compound & case & method & remark & per-cell infrared absorption intensity for light polarized normal to the surface [km/mol] \\
\hline
α-cristobalite SiO2(101) with 4.9 single silanols per nm² & band of the bend of OH bonded to Si (mixed with the Si-O stretch of OH bonded to Si; the lower in wavenumber of 2 such; one mode per cell) at the reacting site before the step O-HfCl3* + iPrOH → O-HfCl2(OiPr)* + HCl (earlier: HfCl4 binds at O-H and loses Cl as HCl), 1.6 nm² cell & PBEsol & not checked against measurements & 85 \\